Crystal, Space group, Case, Functional, Remark, Result, lab value
orthorhombic Bi2S3, Pnma, -1% uniaxial strain along [010], HSE06 hybrid DFT, -, theoretical smallest valence-to-conduction band gap at the same k-point 1.895 eV, Bi2S3 (Pnma): smallest direct gap = 1.7 eV (electrodeposited film)
trigonal Al2NP, P3m1, +2% biaxial strain in the (0001) plane, rSCAN, -, theoretical band gap Eg 0.00 eV, -
ScLaAl2O6, P-3m1, -, DFT (PBEsol), -, electron effective mass m* 0.41 m_e, -
trigonal ordered AlSe0.5S0.5, P-3m1, -, DFT-LDA, -, G_VRH 20.00 GPa; Hill-averaged Young's modulus 50.18 GPa; c11 108.1 GPa; c12 28.06 GPa; c13 10.72 GPa, -
monoclinic NbMoRu3Co3, Pm, -, r2SCAN meta-GGA, -, DOS within ~0.2 eV of EF 0.761 states/eV per atom, -
LaYAl2O6, I-42m, -3% biaxial strain in the (001) plane, PET-OMat-S (machine-learned potential), -, strain energy Es 21.21 meV atom⁻¹; mean in-plane stress (negative in compression) -11.17 GPa, -
rhombohedral PdHfO3, R-3, -, DFT (PBE), -, cell parameter a 5.490 Å; cell length c 14.78 Å; theoretical density 8.595 g/cm³; mean nearest-neighbour distance 2.085 Å; minimum distance from Hf to its nearest neighbors 2.041 Å; maximum distance from Hf to its first-shell neighbors 2.188 Å, -
GeSb2SeTe3, -, "two-dimensional structure, +1% biaxial strain in its plane", HSE06@PBE, -, theoretical band gap Eg 0.45 eV, -
hexagonal ordered ZnSe0.5S0.5, P6_3mc, -, DFT (PBE), doubtful: it includes the strain energy of another functional's geometry, heat of formation -0.73 eV/atom, -
NbSe2, -, two-dimensional structure, r2SCAN meta-GGA, -, workfunction 5.03 eV, -
PdCoOSe, R3m, -, DFT (PBEsol), -, lowest optical phonon frequency at Γ (imaginary shown as negative) 99.17 cm^-1, -
monoclinic Al6N3PAs2, Cm, -, PET-OMAD-S (machine-learned potential), without LO-TO splitting, highest optical phonon frequency at Γ 660 cm^-1, -
Heusler MnRh2Ge, -, -, DFT (PBEsol), -, DOS within ~0.2 eV of EF 0.519 states/eV per atom; avg. Fermi velocity vF 3.781 10⁵ m/s; spin polarization around the Fermi energy 13.40 %; largest single-site spin moment (m_max) 3.619 μB, -
trigonal CdHgZnTe3, P3m1, -, Stillinger-Weber (force field), -, cell volume per atom 31.9 Å3/atom, -
tetragonal ordered Hf0.75Ti0.25O2, P-4m2, -, DFT (PBEsol), -, heat of formation -3.46 eV/atom, -
orthorhombic NbW2, Fmmm, -, DFT (PBE), -, theoretical band gap Eg 0.00 eV, -
hexagonal Al2InGaO6, P-6m2, at 6 GPa, DFT-LDA, doubtful, hole effective mass (harmonic mean over directions) 1.671 m_e, -
zincblende Si0.5Ge0.5, -, -, optB88-vdW, -, cell volume per atom 22.2 Å3/atom, -
monoclinic ordered Ge1.5Si1.5N4, C2, -, HSE06@PBE, -, theoretical smallest valence-to-conduction band gap at the same k-point 4.455 eV, -
trigonal MoReS3Se, P3m1, -1.5% uniaxial strain along [1-100], PBE+D3(BJ), -, theoretical band gap Eg 0.00 eV, -
GaSb-I, -, -1.6% uniaxial strain along [001], PBE+D3, -, strain energy Es 1.184 meV atom⁻¹; σ_uniaxial (tensile > 0) -0.821 GPa, -
rhombohedral Ni2CuSn, R3m, -, LDA (VWN), -, DOS within ~0.2 eV of EF 0.485 states/eV per atom, -
LaSc2N3, P-3m1, -, PET-OMat-S (machine-learned potential), -, G_VRH 100.4 GPa; Hill-averaged Young's modulus 247.6 GPa; c11 268.4 GPa; c12 86.99 GPa; c13 86.69 GPa; c33 343.6 GPa, -
Fe2Co2Ni, R3m, -, MEAM (force field), -, G_VRH 68.72 GPa; Hill-averaged Young's modulus 184.2 GPa; c11 305.6 GPa; c12 143.5 GPa; c13 127.5 GPa; c33 322.2 GPa, -
α-quartz-type CO2, -, at 7.5 GPa, DFT (PBEsol), -, hole effective mass (harmonic mean over directions) 1.701 m_e, -
orthorhombic FeGeSi, Ima2, +5.4% shear strain between [001] and [100], PET-OMat-S (machine-learned potential), -, strain energy Es 7.165 meV atom⁻¹; shear component of the stress tensor 3.138 GPa, -
cubic GeTe, Fm-3m, -, TASK, doubtful: the gap is so narrow that the bands may be crossed or inverted, theoretical smallest valence-to-conduction band gap at the same k-point 0.132 eV, -
orthorhombic Na2BaSi4, Ima2, -, DFT (PBEsol), -, theoretical band gap Eg 0.99 eV, -
tetragonal InLiSe, P4/mmm, -, SevenNet-l3i5 (machine-learned potential), -, c11 36.19 GPa; c12 15.96 GPa; c13 14.73 GPa; c33 86.45 GPa; c44 -0.19 GPa, -
tetragonal PtPd2, I4/mmm, -1% uniaxial strain along [100], DFT (PBE), -, theoretical band gap Eg 0.00 eV, -
orthorhombic LiGe, Immm, -, DFT (PBE), -, DOS within ~0.2 eV of EF 0.185 states/eV per atom; avg. Fermi velocity vF 6.391 10⁵ m/s, -
orthorhombic Fe2CoPt, Cmcm, -, DFT-LDA, -, DOS within ~0.2 eV of EF 0.873 states/eV per atom; spin polarization around the Fermi energy -46.55 %; largest single-site spin moment (m_max) 2.684 μB, -